We ran ωB97M-V//ωB97X-D3(BJ) on the gas-phase silylation Mo(N(CH3)2)4 + Si2H6 → Mo(N(CH3)2)3(SiH3) + SiH3N(CH3)2 and found that its Eckart tunneling factor at the highest transition state (100 °C, singlet path) is 1, its Eckart tunneling factor at the highest transition state (200 °C, singlet path) is 1, its Eckart tunneling factor at the highest transition state (300 °C, singlet path) is 1 and its Eckart tunneling factor at the highest transition state (400 °C, singlet path) is 1.
When an O vacancy near the SiO₂/Si(001) interface (model 3) (1.8 Å into the a-SiO₂ from interface 1) is calculated with TASK (remark: one site in one model; shallow levels aren't counted), the stable charge across the gap of Si is 0.00 e.
When the homogeneous gas-phase reaction of the V(N(CH₃)₂)4 precursor with SiH₄ (silylated product V(N(CH₃)₂)3(SiH₃), byproduct HN(CH₃)₂) is calculated with transition-state theory with Eckart tunneling on ωB97M-V//ωB97X-D3(BJ) (remark: not checked against measurements), the log10 of the rate constant in cm³ molecule⁻¹ s⁻¹ (100 °C, high-pressure limit) is -31.3, the log10 of the rate constant in cm³ molecule⁻¹ s⁻¹ (200 °C, high-pressure limit) is -27.2, the log10 of the rate constant in cm³ molecule⁻¹ s⁻¹ (300 °C, high-pressure limit) is -24.5 and the log10 of the rate constant in cm³ molecule⁻¹ s⁻¹ (400 °C, high-pressure limit) is -22.5.
When an O atom (bonded to C, and to Hf of the surface; accepting an H bond from O) of intact adsorbed 2,2,6,6-tetramethyl-3,5-heptanedione (enol) on hydroxylated monoclinic HfO2(-111), with 2.3 terminal OH and 2.3 bridging OH per nm² (coverage 0.57 per nm²) is calculated with r²SCAN ΔSCF on r²SCAN+rVV10 geometries (remark: not checked against measurements; at best metastable, as a reacted form is lower), the core-level O 1s binding-energy shift (relative to O bonded to C in gaseous Hthd) is 0.39 eV, the initial-state part of the O 1s shift (relative to O bonded to C in gaseous Hthd) is 1.54 eV and the final-state (screening) part of the O 1s shift (relative to O bonded to C in gaseous Hthd) is -1.15 eV.
When a vacuum-separated Hf₀.₅Zr₀.₅O₂ (111) slab containing 6 cation planes and constructed from the non-centrosymmetric orthorhombic structure (space group Pca2_1) (polar axis c, Hf and Zr in alternate planes, with 1 × (OH⁻ added on the positive face and H⁺ added on the negative face), doped with 1 Ge for Hf per 45 Å² cell, dopants in the outermost cation layer at the polarization's negative face) is calculated with r²SCAN+rVV10 (remark: this method missed its lab check; includes a lasting rearrangement of the host), the segregation energy from the film's middle (negative if favorable) is -0.648 eV per Ge.
We ran GGA-PBEsol on randomly placed Ni atoms on W sites in W (Im-3m) (3.0 per 100 lattice sites) and found that its density is 19.4 g/cm³ and its volume change from the perfect crystal with as many sites (uncertain by 0.5 points or more) is -0.8 %.
We ran binary-encounter-Bethe (BEB) theory on G0W0 levels//ωB97X-D3(BJ) on gaseous Ir(C5Me5)(C2H4) (name: (ethylene)(pentamethylcyclopentadienyl)iridium) (remark: not checked against measurements) and found that its total electron-impact ionization cross section at 8 eV is 0.680 Å², its total electron-impact ionization cross section at 10 eV is 2.59 Å², its total electron-impact ionization cross section at 12 eV is 4.93 Å², its total electron-impact ionization cross section at 15 eV is 9.53 Å², its total electron-impact ionization cross section at 20 eV is 18.7 Å² and its total electron-impact ionization cross section at 30 eV is 31.3 Å².
When W at the coincidence interface of Cu(111) with Ta-terminated WC-type TaN(0001) (one solute atom per 0.66 nm², matched at 4:3 surface cells, rotated by 30°, TaN strained by -0.6% and -0.6%) is calculated with GGA-PBEsol (remark: not checked against measurements; an idealized interface, with no sites tried inside the TaN), the segregation energy from a substitutional site in bulk Cu (negative if bound) (most stable site) is -1.01 eV.
We ran G0W0@ωB97X-D3(BJ)//ωB97X-D3(BJ) on gaseous Mg(vinyl)Cl (name: chloro(vinyl)magnesium) (remark: not checked against measurements) and found that its binding energy of occupied level 8 (counted from the highest, with levels of like energy grouped) is 23.9 eV.
When an O vacancy near the interface of orthorhombic HfO₂(100) on amorphous SiO₂ (5.0 Å into the amorphous SiO2 from interface 1, total charge 0, reaction: Si-Si + H2O → Si-OH + H-Si) is calculated with r²SCAN+rVV10 (remark: one path at one site in one model; may include a change elsewhere in the stack; the products have a lower arrangement; the start differs between HSE06 and r2SCAN; not checked against measurements), the reaction energy (final less initial state) is -1.28 eV.
When Iᵢ diffusion in Ni (Fm-3m, #225) (FM, in its equilibrium configuration I sits on a Ni lattice site, having kicked out the original Ni atom) is calculated with PBEsol on rescaled RPBE geometries (remark: not checked against measurements; the lowest interstitial has a host atom off its site, which may take a high barrier to reach; in the undisturbed crystal it would dissolve less, bind to vacancies more strongly and perhaps move faster; the small cell strains the interstitial, raising its energy; the small cell strains the saddle, raising its energy), the migration barrier for diffusion in three dimensions (without zero-point energy) is 0.92 eV and the migration barrier for diffusion in three dimensions (with zero-point energy from RPBE) is 0.92 eV.
We ran PBEsol on rescaled r²SCAN geometries on a freestanding 0.69-nm-thick (100)-oriented thin film of NbAs (I4₁md, #109) (thickness: 4 atomic layers, top-side adsorbate: ordered Cl at 2.4 atoms/nm², temperature: 300 K, transport direction: [010]) (remark: not checked against measurements; a slightly lower magnetic state may exist) and found that its ballistic conductance per width (Fermi level shifted by -0.2 eV) is 3.29 G₀/nm, its ballistic conductance per width (Fermi level shifted by -0.1 eV) is 3.04 G₀/nm, its ballistic conductance per width (Fermi level shifted by +0.1 eV) is 3.45 G₀/nm and its ballistic conductance per width (Fermi level shifted by +0.2 eV) is 2.75 G₀/nm.
When one impact of a neutral 25 eV Ne atom on rearranged amorphous Si₃N₄ with NH₂ and NH groups (normal incidence, impact line 1.12 Å from a N atom 4.2 Å below the top and 0.41 Å from a Si atom 5.2 Å below the top, slab at 0 K, at peak force on the projectile) is calculated with PBEsol on r²SCAN geometries (remark: not checked against measurements; one trajectory, not a mean; a learned potential made the glass), the potential energy (relative to the slab at rest and the projectile far away) is 9.78 eV.
We ran GGA-PBEsol on the band of the symmetric N-C stretch of CH2 bonded to C and N (mixed with the Si-N stretch of N bonded to two C and Si; C-C stretch of CH3 bonded to C; one mode per cell) at the reacting site after the step O-H* + SiMe3(NEt2) → O-SiMe2(NEt2)* + CH4 on SiO₂(101) (α-cristobalite, 4.9 single silanols/nm²) (supercell cross-section 1.6 nm²) (remark: not checked against measurements; the product may have lower forms) and found that its infrared intensity (per cell, field normal to the surface) is 0.5 km/mol.
We ran rev-vdW-DF2 on the band of the Si-H stretch of SiH bonded to Ge and two Si (one mode per cell) at the reacting site after the step Ge2H6(g) → Ge2H5* + H* (at the two atoms of one dimer (bare Si and bare Ge)) on bare Si(001)-2×1 (supercell cross-section 2.4 nm²) (remark: the product may have lower forms) and found that its mean length of the stretching bonds is 1.506 Å.
When F on O's site next to Si on Hf's site in HfZrO4 (Pc) (polar orthorhombic phase, Hf and Zr in alternate (001) planes, charge 0, spin 1/2, on the O site with 2 Hf and 1 Zr at a mean 2.11 Å, about C1 symmetry, nucleus: Si with 3 O at 1.68 to 1.72 Å, part of the defect and with the most spin) is calculated with DD-PBE0 on HSE06 geometries (remark: this charge is never the stable one), the net spin on the atom (in its Voronoi cell) is 0.592 electrons.
We ran r²SCAN+rVV10//rev-vdW-DF2 on solid Y(thd)3(C7H10N2) (C7H10N2 has SMILES CN(C)c1ccncc1) (P21 molecular solid, Z(prim) = 2, packing assumed isostructural with the Tb analogue (hypothetical)) (remark: the same calculation in rev-vdW-DF2 missed its lab check on differences between like compounds) and found that its static sublimation energy (no vibrations) is 222.1 kJ/mol and its sublimation enthalpy at 298 K (estimated as the static energy minus 2RT) is 217.2 kJ/mol.
We ran LDA on Sc-P co-doped m-HfO₂ (P21/c), 3.12 cat% Sc and 3.12 cat% P (unstressed, disorder represented by a single Hf₃₀ScPO₆₄ quasirandom cell) (remark: not checked against measurements) and found that its mean optical permittivity is 4.88.
When P out-diffusion at the Ir(111) surface (areal density 1.7 P nm⁻², outward hop from the lowest-energy site between 2.15 and 4.3 Å deep to the lowest-energy on-surface site) is calculated with RPBE on rescaled rev-vdW-DF2 geometries (remark: not checked against measurements; a host atom moved far off its site; a lower minimum on the inner side makes the barrier from there higher; the saddle leads to a state with a displaced host atom; not the effective barrier, as the route passes a lower minimum that would trap the atom), the energy of the saddle point relative to the starting site (without zero-point energy) is 0.25 eV.
We ran rev-vdW-DF2 on a 6-layer stack of BN in Ab Ca Bc Ca Ab Bc stacking (sites lettered from the bottom, anions in capitals) (remark: not checked against measurements; this method probably binds layers somewhat too strongly) and found that its interlayer binding energy (per interface) is 21.42 meV/Å².
When (111) cleavage of Ga₂O₃ (C2/m, #12) (β-gallia structure, a > c > b, β = 104°, cleavage between two adjacent oxygen planes separated by 1.16 Å) is calculated with PBEsol on rescaled r²SCAN geometries (remark: not checked against measurements; a lower structure may be missing), the relaxed work of separation (both faces together, in the 1×1 cell) is 2.79 J/m².
When a wurtzite-phase ZnO (0001) layer between two grounded Co (0001) contacts (8 cation planes thick, hcp Co strained to fit the film, abrupt single-domain model, planes counted from the interface that the polarization points away from) is calculated with r²SCAN+rVV10 (remark: not checked against measurements; an electrode reconstructed), the mean cation Bader charge in cation plane 1 is 1.24 e, the mean cation Bader charge in cation plane 2 is 1.26 e, the mean cation Bader charge in cation plane 3 is 1.26 e, the mean cation Bader charge in cation plane 4 is 1.26 e, the mean cation Bader charge in cation plane 5 is 1.27 e and the mean cation Bader charge in cation plane 6 is 1.27 e.
When gaseous Ru(SiCl3)Cl3 is calculated with PBE0-D3(BJ)//ωB97X-D3(BJ), the energy of the triplet relative to the singlet is 3.8 kJ/mol.
We ran HSE06 on r²SCAN geometries on an O atom (bonded to 1 Ga and 3 Zn; 3.54 Å from the defect) at interstitial H (charge -1; as a hydroxyl; nearest metals Zn at 2.4 Å, In at 2.5 Å, Zn at 2.6 Å, Zn at 3.0 Å and In at 3.0 Å) in amorphous 2:1:2 indium-gallium-zinc oxide (remark: such values missed their lab check; a learned potential made the glass; it may ionize in a larger cell; metals trap two of the electrons, and in HSE06 such forms are almost never as stable as charge +1; includes a lasting rearrangement of the glass; the sign means little, as η is near 1) and found that its quadrupole coupling C_Q of ¹⁷O is 3.33 MHz.
When the etch step *SH + *SH → *S + H2S(g) (H2S forming from SH and a neighbouring SH; once the site has reacted with 2 HF) on bare zinc-blende ZnS(110) (1.22 nm² cell) is calculated with RPBE//r²SCAN+rVV10 (remark: not checked against measurements), the desorption energy of the gaseous product is 0.23 eV.
When the Ge-N bond-breaking reaction in wet etching of an oxidized germanium nitride surface (modeled as the cluster GeF₃-NHGe(OH)₃) by aqueous OH⁻ (with 3 extra explicit water molecules and 1 M etchant, via an associative route) is calculated with ωB97M-V/C-PCM//B3LYP-D4 (remark: this method missed its lab check), the Gibbs energy of the reactant complex relative to the separated reactants (25 °C) is -15.5 kJ/mol, the Gibbs energy of the first intermediate relative to the separated reactants (adduct, 25 °C) is -49.6 kJ/mol, the Gibbs energy of the second intermediate relative to the separated reactants (adduct, 25 °C) is -121.3 kJ/mol, the Gibbs energy of the third intermediate relative to the separated reactants (adduct, 25 °C) is -97.4 kJ/mol, the Gibbs energy of the fourth transition state relative to the separated reactants (2 H transfers, 25 °C) is -78.3 kJ/mol and the Gibbs energy of the fourth intermediate relative to the separated reactants (adduct, 25 °C) is -134.2 kJ/mol.
When In_Si near the interface of an a-SiO₂ layer on a-InGaZnO₄ (model #2) (layer: amorphous SiO₂, distance from interface 1: 1.6 Å, bonded atoms: 4 O) is calculated with r²SCAN (remark: one site in one model; shallow levels aren't counted), the stable charge across the gap of amorphous InGaZnO4 is -1 e.
We ran rev-vdW-DF2 on an ordered monolayer of the carboxylic acid C8H8O2 (R-COOH → RCOO* + ½ H2, R = benzyl) on unmodified copper (111) (grafting density 4.55 molecules/nm², 2 per simulation cell) (remark: this kind of calculation missed its lab check) and found that its monolayer thickness (from the uncoated surface's top atom to the molecules', not counting H) is 7.4 Å.
When interstitial Cl in a non-crystalline In-Ga-Zn mixed oxide (In:Ga:Zn = 1:1:4 by moles of metal) (charge -1, as a chloride ion, with Cl bonded to Zn at 2.43 Å, In at 2.57 Å, Zn at 2.77 Å) is calculated with r²SCAN (remark: a learned potential made the glass), the highest harmonic wavenumber of the defect's atoms, with the host held is 243 cm-1 and the Bader charge of that Cl is -0.68 e.
When the gas-phase insertion Pt(MeCp)(CH3)3 + SiHCl → Pt(SiHClCH3)(MeCp)(CH3)2 is calculated with transition-state theory with Eckart tunneling on ωB97M-V//ωB97X-D3(BJ) (remark: this method missed its lab check on rates; may be far slower at low pressure), the log10 of the reaction probability per collision (100 °C, high-pressure limit) is -9.6, the log10 of the reaction probability per collision (200 °C, high-pressure limit) is -9.0, the log10 of the reaction probability per collision (300 °C, high-pressure limit) is -8.5 and the log10 of the reaction probability per collision (400 °C, high-pressure limit) is -8.1.
We ran r²SCAN on an O atom (bonded to 3 In and 1 Zn; 2.46 Å from the defect) at an O vacancy holding two H (charge 0; as two H on metals; the missing O was bonded to 1 In and 2 Ga; nearest metals Ga at 2.0 Å, Ga at 2.2 Å, In at 2.7 Å, In at 3.4 Å and In at 3.6 Å) in amorphous 3:1:1 indium-gallium-zinc oxide (remark: not checked against measurements; a learned potential made the glass; with the core hole its sign may differ) and found that its initial-state O 1s binding-energy shift (relative to its element's mean in the defect-free film) is -0.29 eV and its initial-state O 1s binding-energy shift (relative to the same atom without the defect) is -0.16 eV.
We ran transition-state theory on r²SCAN+rVV10 with PBEsol's prefactor on a single Mo adatom at a close-packed step of V(110) (remark: this method missed its lab check on barriers; the adatom is metastable, as it's lower once it enters or rearranges the surface) and found that its rate per path of descending the step by a hop (25 °C) is 1.7e-20 s⁻¹, its rate per path of descending the step by a hop (100 °C) is 4.9e-14 s⁻¹, its rate per path of descending the step by a hop (250 °C) is 1.1e-06 s⁻¹ and its rate per path of descending the step by a hop (400 °C) is 0.014 s⁻¹.